First-principles data

BaIr2As2 (space group I4/mmm), (101) surface, 15.4 Å film by r2SCAN+D3(BJ)-ATM+SOC → vacuum work function 3.79 eV
SrYAu2Zn2 (space group P-3m1), (11-20) surface, t_film = 9.1 Å by DFT (PBEsol) → vacuum work function 3.44 eV
Hf4C2AsTe (space group P-6m2), (11-20) surface, 3.4 Å film by r2SCAN meta-GGA → vacuum work function 4.20 eV
Nb2WSi2 (space group P4/mbm), (101) surface, 9.3 Å film by r2SCAN+SOC → vacuum work function 3.98 eV
L21 TaCo2Ga, (110) surface, t_film = 6.2 Å by r2SCAN meta-GGA (remark: doubtful) → vacuum work function 4.55 eV
Sc3SiSe2 (space group Immm), (010) surface, t_film = 10.8 Å by r2SCAN meta-GGA → vacuum work function 3.50 eV
Nb3AsP2 (space group Fdd2), (010) surface, t_film = 3.6 Å by HSE06 hybrid DFT → vacuum work function 4.15 eV
YScSe2 (space group R3m), (11-20) surface, t_film = 3.8 Å by BEEF-vdW → vacuum work function 3.87 eV
Ta3Mo (space group Imma), (001) surface, 9.2 Å film by BEEF-vdW → vacuum work function 5.01 eV
WReS3Se, 2D form by BLYP (remark: doubtful) → vacuum work function 4.27 eV
TiNi2Cu (space group Pmmn), (001) surface, t_film = 4.4 Å by DFT (PBEsol) → vacuum work function 4.40 eV
RuBiO4 (space group P21/c), (001) surface, 11.0 Å film by HSE06 hybrid DFT → vacuum work function 5.29 eV
WMo2Co2 (space group I4mm), (110) surface, t_film = 10.9 Å by r2SCAN meta-GGA → vacuum work function 4.99 eV
La5Ag4Cu (space group P4/mmm), (110) surface, t_film = 7.8 Å by HSE06 hybrid DFT → vacuum work function 2.94 eV
Fe2NiAs (space group I4/mmm), (100) surface, t_film = 3.5 Å by DFT (PBEsol) → vacuum work function 4.39 eV
Hf5MnFe4 (space group P4/mmm), (110) surface, t_film = 6.6 Å by r2SCAN meta-GGA → vacuum work function 4.49 eV